Simulation summary

When the complex formed by zirconium-site aluminum and oxygen-site carbon in ordered Hf0.5Zr0.5O2 [No. 7] (an ordered alloy, in its lowest form at each charge) is calculated with DD-r2SCAN (remark: the pair may not be bound; not checked against measurements), the relaxation volume at charge -3, Fermi level at the top of the valence band is 7.6 Å^3, the relaxation volume (charge state -3, electron reservoir at the CBM) is 1.1 Å^3, the biaxial strain coefficient of the formation energy ((001) plane, tensile strain positive) in charge state -3, Fermi energy at the valence-band maximum is -70 meV/% and the formation energy strain slope, uniaxial tension ∥ [100], q = -3, E_F − E_VBM = 0 is 47 meV/%.

We ran ωB97M(2) with measured sublimation enthalpies on the reaction Rh(Me-amd)(CO)2(g) + N2H4(g) → Rh(s) + 4 HCN(g) + 2 CO(g) + 9/2 H2(g) (Me-amd: N,N'-dimethylacetamidinate) (remark: the same calculation in ωB97M-V missed its lab check) and found that its reaction enthalpy ΔH at T = 298 K is 4.89 eV.

We ran r²SCAN on an O atom (bonded to 1 In and 2 Ga; 3.00 Å from the defect) at an O vacancy holding one H (charge +1; as H on metal; the missing O was bonded to 1 Ga and 3 Zn; nearest metals Zn at 1.8 Å, Zn at 1.9 Å, Zn at 2.6 Å, Ga at 3.0 Å and In at 3.4 Å) in InGaZnO4 in the amorphous state (remark: not checked against measurements; a learned potential made the glass; without the cell's charged background, about 0.2 eV higher per unit of positive charge; with the core hole its sign may differ) and found that its initial-state contribution to the O 1s binding energy shift from the average over O atoms in the defect-free film is -0.26 eV and its initial-state contribution to the O 1s binding energy shift, referenced to the same atom with no defect present is 0.03 eV.

When the aqueous cleavage of the Ge-N bond of Ge(OH)3-NHGe(OH)3 (a cluster model of the oxidised surface of a nitride of Ge) by H3PO4 (3 further explicit waters, etchant at 1 mol/L, associative path) is calculated with B3LYP-D4/C-PCM (remark: this method missed its lab check), the free energy rise between the two structures that determine the ωB97M-V barrier (25 °C) is 13.3 kJ/mol.

When RP-structured Ba2HfO4 (stress-free, space group I4/mmm, the ideal Ruddlesden-Popper cell's axes a ≤ b) is calculated with PBEsol on r2SCAN+rVV10 geometries (remark: this method missed its lab check), the aa component of the electronic dielectric tensor is 4.40, the relative permittivity at optical frequencies for E ∥ b is 4.40 and the clamped-ion dielectric constant in the c direction is 4.52.

When carbon-site oxygen in 4H-silicon carbide (4H polytype, charge +2, on the C site with 4 Si at 1.88 to 1.90 Å) is calculated with r²SCAN, the avg. Bader charge (4 Si sites, 2.0 Å from defect center) is 2.75 e and the avg. Bader charge (12 C sites, 3.1 Å from defect center) is -2.73 e.

When CHC-covered Al-terminated Al3Ta(110) (1.4 nm² cell) is calculated with rev-vdW-DF2 (remark: not checked against measurements; the surface itself rearranges; at best metastable in rev-vdW-DF2), the E_form per adsorbate (mean, 11.5 nm⁻², reference states CH4(g), H2(g)) is 3.66 eV.

We ran a collision-limit estimate on PBE0-D3(BJ) on the gas-phase reaction SnMe3(acac) → SnMe2(acac) + Me (acac: acetylacetonato) (remark: not checked against measurements) and found that its upper limit of log10 k∞ (k∞ in s⁻¹) at 200 °C is -11.2, its upper limit of log10 k∞ (k∞ in s⁻¹) at 300 °C is -6.0 and its upper limit of log10 k∞ (k∞ in s⁻¹) at 400 °C is -2.4.

We ran r2SCAN with HSE06 band edges + a polaron self-interaction correction on gallium-site erbium in ordered Ga0.125Al0.875N [No. 8] (an ordered alloy) (remark: the host's gap may be too narrow; 4f levels left out) and found that its (+/0) level relative to the valence band maximum is 0.40 eV and its (+/0) level's depth below the conduction band minimum is 4.83 eV.

When an In atom (bonded to 6 O at 2.11 to 2.29 Å) in a-In–Ga–Zn–O with cation ratio In:Ga:Zn = 3:1:1 (defect-free, quenched sample 4) is calculated with LAK on r2SCAN geometries (remark: such values missed their lab check, which had only other elements; a learned potential made the glass), the ¹¹⁵In nuclear quadrupole coupling constant (C_Q) is 128 MHz.

We ran HSE06 on r2SCAN geometries on an O atom (neighbours Ga at 1.86 Å (which has 4 O), Ga at 1.92 Å (4 O), Zn at 2.15 Å (4 O), In at 2.39 Å (5 O); 3.26 Å from the defect) at an O vacancy (charge +1; the missing O was bonded to 1 In, 1 Ga and 1 Zn; nearest metals Ga at 1.9 Å, Zn at 2.0 Å, In at 2.6 Å, In at 3.1 Å and Ga at 3.4 Å) in a-In–Ga–Zn–O with cation ratio In:Ga:Zn = 1:2:1 (remark: a learned potential made the glass; this form is never the stable one in HSE06) and found that its local s spin magnetization inside the PAW sphere is 0.008 electrons and its n_p↑ − n_p↓ within the atomic PAW sphere is 0.043 electrons.

When defect complex of an oxygen vacancy and an added nitrogen atom near the a-Al2O3/a-InGa3Zn2O8 heterointerface (0.4 Å into the amorphous Al2O3 from interface 2) is calculated with HSE06 (remark: one site in one model; this method missed its lab check), the isotropic 14N hyperfine splitting constant of the atom bearing the most spin density, in the 0 charge state is 21.1 MHz.

We ran r2SCAN+rVV10//rev-vdW-DF2 on SiCl on Si-terminated tetragonal MoSi2(112) with 4.8 preadsorbed Si atoms/nm² (1.24 nm² cell) (remark: the same calculation in rev-vdW-DF2 missed its lab check on clean surfaces) and found that its ΔE_form with SiH4, HCl and H2 gases as the energy reference is -1.68 eV.

When the reaction O(g) → O(surface) on O/Al(110) with 1.1 O atoms nm⁻² adsorbed on the originally clean surface (0.90 nm² cell) is calculated with rev-vdW-DF2//r2SCAN+rVV10 (remark: r2SCAN+rVV10 missed its lab check), the average reaction energy from zero to this coverage is -7.17 eV.

We ran HSE06 on r2SCAN geometries on an O atom (bonded to 2 In and 1 Ga; 3.13 Å from the defect) at an O vacancy holding one H (charge +1; as H on metal; the missing O was bonded to 3 In and 1 Ga; nearest metals Ga at 1.9 Å, In at 2.2 Å, In at 2.5 Å, In at 2.8 Å and In at 3.2 Å) in indium gallium oxide (amorphous, 1 In per 1 Ga) (remark: such values missed their lab check; a learned potential made the glass) and found that its ¹⁷O quadrupolar coupling constant C_Q is 6.11 MHz.

We ran r²SCAN on an O atom (bonded to 2 In and 1 Ga; 2.96 Å from the defect) at an O vacancy (charge 0; the missing O was bonded to 3 In and 1 Ga; nearest metals In at 1.8 Å, Ga at 1.9 Å, In at 2.6 Å, In at 3.4 Å and In at 3.6 Å) in amorphous In-Ga-Zn oxide (In:Ga:Zn = 2:1:1) (remark: not checked against measurements; a learned potential made the glass; with the core hole its sign may differ) and found that its initial-state contribution to the O 1s binding energy shift from the average over O atoms in the defect-free film is 0.44 eV and its initial-state contribution to the O 1s binding energy shift, referenced to the same atom with no defect present is 0.44 eV.